First-principles data

atomic F adsorbed on Ge(110), with one H on each top Ge atom, coverage 0.74 per nm², reacted: HF (with H from the surface, unbound) | HSE06-D3//r²SCAN+rVV10 (remark: not checked against measurements; other products may be lower) | reactive chemisorption energy, gas-phase reference (negative = exothermic) -2.99 eV
structurally amorphous Mo<sub>3</sub>Si, generated by the melt-quench method, ionic motion neglected | r²SCAN + Kubo-Greenwood on PBEsol geometries (remark: this method missed its lab check on glasses; not fully relaxed; a learned potential made the glass) | residual resistivity ρ<sub>0</sub> 139 μΩ cm
an antiparallel bilayer of MoSe2 on WSe2 in AbA BaB stacking, sites lettered from the bottom, anions in capitals, strained to a common lattice, doped by two symmetric gates, carriers at 300 K, atoms held fixed | r²SCAN+rVV10 (remark: not checked against measurements; rough if the carriers fill a light pocket) | E<sub>F</sub> − E<sub>VBM</sub> at a hole doping of 3×10¹³ cm⁻² -52 meV | E<sub>F</sub> − E<sub>VBM</sub> at a hole doping of 1×10¹³ cm⁻² -1 meV | E<sub>F</sub> − E<sub>VBM</sub> at a hole doping of 0.3×10¹³ cm⁻² 38 meV | Fermi energy minus conduction-band-edge energy for a 2D electron concentration of 0.3×10¹³ cm⁻² -38 meV | Fermi energy minus conduction-band-edge energy for a 2D electron concentration of 1×10¹³ cm⁻² -8 meV | Fermi energy minus conduction-band-edge energy for a 2D electron concentration of 3×10¹³ cm⁻² 9 meV
a-GaZnO (Ga:Zn = 1:5), O atom (bonded to 4 Zn at 1.91 to 2.02 Å) (the lower in coupling of 2 such), undefected host, quenched structure no. 2 | HSE06 on r²SCAN geometries (remark: such values missed their lab check; a learned potential made the glass) | C_Q(¹⁷O) -1.93 MHz
α-PbO2-type TiO2 with 2 Ga for Ti and 1 O vacancy in 12 formula units, lowest arrangement found, stress-free | LDA (remark: the same calculation in r2SCAN+rVV10 missed its lab check; these methods wrongly put other TiO2 phases below rutile; the α-PbO2-type cell's phonons weren't tested) | ΔE vs. rutile -6.3 meV per formula unit
tetragonal (P42/nmc) ZrO2 with Y on 12.5% of the cation sites and compensating vacancies on 3.12% of the O sites, with the dopants filling adjacent cation planes in turn, normal to the polar phase's a axis, stress-free, Zr28Y4O62 cell | r²SCAN (remark: the same calculation in r2SCAN+rVV10 missed its lab check; the polar phase is strongly distorted) | energy referenced to the polar Pca21 structure -34.7 meV per formula unit
4H-SiC, Mo dopant on a Si site, Si(k) site, total magnetization 1 μ_B (q = +1) and 2 μ_B (q = 0) | HISS (remark: from an extrapolated curve; such barriers missed their lab check, and real ones can be far lower) | classical hole capture barrier at charge 0 from the configuration coordinate diagram 0.59 eV
freestanding corundum-type Al<sub>2</sub>O<sub>3</sub> (α phase, R-3c) nanosheet with (0001) faces and a thickness of 8 cation layers, 1 O replaced with 1 NH per face per 20 Å² surface unit cell, indices based on a 4.8 × 4.8 × 13.0 Å unit cell | r²SCAN+rVV10 (remark: not checked against measurements) | ⟨d<sub>M</sub>–NH⟩ for surface μ_3-NH 1.85 angstrom | mean Bader charge of surface μ_3-NH -1.57 e | mean d(M–O_3c) at the surface 1.78 angstrom | mean Bader charge of 3-coordinate oxygen at the surface -1.66 e
NH<sub>3</sub> adsorbed on the MeCp-precovered Ir(111) surface (1.2 MeCp/nm²), supercell area of 1.61 nm² | optB88-vdW//rev-vdW-DF2 (remark: the same calculation in rev-vdW-DF2 missed its lab check on clean surfaces) | adsorption energy E<sub>ads</sub> (negative = bound) -1.05 eV
pristine GaAs(110), N atom (bonded to 2 C and Si, and to Ga of the surface) of intact adsorbed SiMe3(NMe2), adsorption density 0.74 nm⁻² | r²SCAN ΔSCF on r²SCAN+rVV10 geometries (remark: not checked against measurements) | XPS chemical shift of N 1s with respect to N bonded to 2 C and one Si in gaseous (dimethylamino)trimethylsilane 0.70 eV | initial-state contribution to ΔE<sub>B</sub>(N 1s), referenced to the N site with one Si and 2 C neighbors in (CH3)3SiN(CH3)2(g) 2.81 eV | N 1s binding energy shift due to final-state screening (reference: nitrogen attached to 2 C and one Si in an isolated SiMe3(NMe2) molecule) -2.11 eV
atomic oxygen incorporated interstitially just below the (110)-oriented Cu surface, O coverage of 1.8 atoms/nm², most favorable site 2.15 to 4.3 Å beneath the surface | RPBE on rescaled rev-vdW-DF2 geometries (remark: the same calculation in rev-vdW-DF2 missed its lab check on pure metals) | E<sub>abs</sub> (O reference: H<sub>2</sub>O(g) − H<sub>2</sub>(g), exothermic if < 0) 2.78 eV | relative energy vs. surface O 1.78 eV
GaP, V_P, net charge +1 e | GGA-PBEsol (remark: a lower structure may have been missed; this charge state may not be the stable one) | radial distance r from the vacancy site to each of the 2 nearest Ga atoms 2.06 angstrom | radial distance r from the vacancy to its 3rd to 4th nearest gallium atoms 2.63 angstrom
am-Ga<sub>2</sub>O<sub>3</sub>, Ga atom (neighbours O at 1.83, 1.86, 1.87 and 1.87 Å; nearest metal Ga at 2.78 Å; 4.01 Å from the defect) at an O vacancy (charge +1; the missing O was bonded to 3 Ga; nearest metals Ga at 1.7 Å, Ga at 2.0 Å, Ga at 2.3 Å, Ga at 3.1 Å and Ga at 3.6 Å) | r²SCAN (remark: a learned potential made the glass; this form is never the stable one in HSE06) | spin-up minus spin-down s-electron count in the atomic PAW sphere 0.005 electrons | p-electron spin moment of the atom within its PAW sphere 0.004 electrons | d-orbital spin population in the atom's PAW sphere 0.000 electrons
HCOOH on NH<sub>2</sub>/H-terminated Si(100)-(2×1), one of each per dimer, with the NH<sub>2</sub> groups all on one side of the dimer row, coverage 0.85 per nm², reacted: 1 of its O on 1 Si, its C on 1 Si, inserted into a surface bond, and in the surface 1 Si-Si bond opened | ωB97M-V//r²SCAN+rVV10 (remark: not checked against measurements; other products may be lower) | reactive chemisorption energy, gas-phase reference (negative = exothermic) -1.17 eV
OH⁻ formation from gaseous ZrCl<sub>2</sub>(OH) by electron-induced ion-pair dissociation, leaving ZrCl<sub>2</sub>⁺ | r²SCAN-D4//ωB97X-D3(BJ) (remark: not checked against measurements) | thermodynamic threshold energy at 0 K 11.18 eV
ZnO, N dopant on an O site paired with a Li dopant on a Zn site, charge -1, C3v symmetry, local vibrational mode: the highest of 4, 2-fold degenerate | r²SCAN (remark: its lab check passed, but had no case like this) | wave number within the harmonic approximation 625 cm-1 | harmonic LVM frequency (defect nitrogen as ¹⁵N instead of ¹⁴N) 608 cm-1